First-principles data

BaSr3CaZn [I4/mmm] by MS-B86bl (remark: doubtful: it includes the strain energy of another functional's geometry) => mixing energy relative to Ba4CaZn and Sr4CaZn in the P4/mmm structure -9.655 meV per atom